Simulation summary

compound & symmetry & case & method & remark & result \\
\hline
a-InGaZnO (In:Ga:Zn = 1:4:1) & - & Ga atom (bonded to 4 O at 1.84 to 1.88 Å), quenched sample no. 8, free of defects & HSE06 on r2SCAN geometries & such values missed their lab check; a learned potential made the glass & C_Q (e²qQ/h) of ⁷¹Ga 20.2 MHz \\
a-Si$_{3}$N$_{4}$ with 4.3 NH$_{2}$ sites/nm² and 4.3 NH sites/nm² & - & band of the symmetric N-H stretch of NH2 bonded to Si (2 modes per cell) at the reacting site before the step N-H* + HfCl4 → N-HfCl3* + HCl, 1.2 nm² per periodic cell & r2SCAN+rVV10 & such values missed their lab check in r2SCAN+rVV10; one small patch, and a learned potential made the glass & harmonic frequency ω of the band's lowest-frequency mode 3476 cm^-1; ω$_{harm}$ (highest mode of the band) 3501 cm^-1 \\
Rh & Fm$\bar{3}$m, No. 225 & atomic fluorine adsorbed on the (111) surface, stepped (332) slab, no reconstruction, step type: B (close-packed, triangular microfacet), terrace width: 12.3 Å, coverage: 1 F per 8.0 Å of step, site: step, bonded neighbors: 2 edge Rh & RPBE on rescaled PBEsol geometries & not checked against measurements & energy relative to the most stable terrace site -0.40 eV \\
overall reaction MoI$_{4}$(g) + 4 BH$_{3}$(g) → Mo(s) + 4 BH$_{2}$I(g) + 2 H$_{2}$(g) & - & - & CCSD(T) with measured sublimation enthalpies & - & Δ$_{r}$H(298 K) -2.55 eV \\
H-terminated Ge(110) (one H per top Ge atom) with 4.4 HCl per nm² adsorbed & - & 1.36 nm² slab cell & r2SCAN+rVV10 & a rebuilt layer, which a real surface needn't reach; from a provisional projection & bond-averaged Cl-Ge ICOHP for added Cl atoms with Ge coordination number 1 -6.08 eV; mean ICOBI per Cl–Ge bond, added Cl with 1 Ge neighbors 0.85 \\
V$_{2}$N & P$\bar{3}$1m, No. 162 & Os impurity, chemical-potential range limited by precipitation of the pure elements or by vacancies forming spontaneously, without other compounds as competing phases & PBEsol on r2SCAN geometries & the same calculation in r2SCAN missed its lab check & equilibrium activation energy Q for diffusion via V vacancies in the V-rich limit, measured from its lowest-energy site 5.58 eV; equilibrium activation energy for diffusion by the V vacancy mechanism, relative to its most stable site (N-rich limit) 3.90 eV \\
hydroxyl-covered monoclinic ZrO$_{2}$($\bar{1}$11) with 4.5 bridged OH groups per nm² & - & band of the Hf-Cl stretch of Cl bonded to Hf (one mode per cell) at the reacting site before the step O-H* + O-HfCl3* → (O)2HfCl2* + HCl (earlier: HfCl4 binds at O-H and loses Cl as HCl), 1.3 nm² per periodic cell & r2SCAN+rVV10 & not checked against measurements; less sure, as it couples to atoms that were held & IR intensity per cell from the dynamic dipole normal to the surface 12 km/mol \\
rutile GeO2 & P42/mnm & Al on Ge's site next to Si on Ge's site, charge 0, spin 1/2, about Cs symmetry, nucleus: O with 1 Si at 1.94 Å, 1 Al at 2.01 Å and 1 Ge at 2.02 Å, with the most spin & r2SCAN on HSE06 geometries & in a test radical the isotropic part was over 25% off the all-electron value & ¹⁷O isotropic hyperfine coupling constant -66.2 MHz; A$_{dip}$(¹⁷O) (A∥ = A$_{iso}$ + 2A_dip) -82.1 MHz \\
amorphous In-Zn oxide (In:Zn = 2:1) & - & In atom (neighbours O at 2.04, 2.14, 2.16, 2.16 and 2.17 Å; nearest metal Zn at 3.18 Å), defect-free, quenched sample 6 & HSE06 ΔSCF on r2SCAN geometries & not checked against measurements; a learned potential made the glass & In 3d binding energy relative to the average for indium in the defect-free film 0.11 eV \\
hafnon (HfSiO$_{4}$) & - & cobalt substituting for hafnium, charge -3, spin 1, about C2v symmetry, nucleus: Co with 6 O at 2.15 to 2.28 Å, part of the defect and with the most spin & r2SCAN on HSE06 geometries & not checked against measurements & ⁵⁹Co NQCC -41.5 MHz \\
normal-density amorphous SiO$_{2}$ generated by bond switching & - & reaction Si-O + HCl → Si-Cl + H-O of one molecule with one Si-O bond, for one representative 1.61 Å Si–O bond, attacked Si coordinated by 4 O, leaving O by 2 Si, Si–O–Si angle 146° & rev-vdW-DF2 on r2SCAN+rVV10 geometries & the same calculation in r2SCAN+rVV10 missed its lab check on reaction energies; the glass is a bond-switching model; the attacked bond doesn't fully break & net reaction energy E$_{rxn}$ (reference: molecule in vacuum and empty glass matrix, negative values favorable) 1.22 eV \\
the reaction Hf(cyclo[CCHCHCHCH])(NH)Cl* → Hf(cyclo[CCHCHCHCH])(NH)* + Cl* on Hf/N-terminated HfN(100) & - & - & optB88-vdW//rev-vdW-DF2 & this method puts whole depositions too far uphill & reaction energy relative to isolated adsorbed species, without coadsorbate interactions 0.52 eV \\
zinc blende AlN with In on 4.17% of the cation sites and La on 4.17% of the cation sites & - & stress-free, one quasi-random Al44In2La2N48 cell & PBEsol & not checked against measurements & E − E$_{wz}$ 38.7 meV per formula unit \\
TaC & Fm$\bar{3}$m, No. 225 & antimony diffusion via vacancies, on the Ta sublattice, in a pair with one Ta vacancy & r2SCAN & this method missed its lab check & diffusion activation energy at constant vacancy concentration 5.04 eV \\
hydrogen-free silicon oxycarbide glass with 9 atomic percent carbon (simulated as Si$_{42}$C$_{10}$O$_{64}$) & - & reaction Si-O + HBr → Si-Br + H-O of one molecule with one Si-O bond, representative scissile bond of 1.66 Å, attacked Si center bearing 3 O and 1 C, departing O 2-fold coordinated by Si with a bond angle of 129° & r2SCAN on r2SCAN+rVV10 geometries & not checked against measurements; the glass is a bond-switching model & initial-state energy (molecule next to the bond) referenced to the free gas and the bare glass -0.06 eV \\
interstitial O near the interface of amorphous SiO2 on amorphous InGaZnO4 (model 2) & - & 0.4 Å into the amorphous SiO2 from interface 2, bonded to 2 O at charge +2, bonded to 1 Si + 2 Zn at charge -2 & HISS & one site in one model; includes a wider rearrangement of the stack; the same calculation in HSE06 missed its lab check & (0/-1) charge transition level above the VBM of amorphous InGaZnO$_{4}$ 1.94 eV \\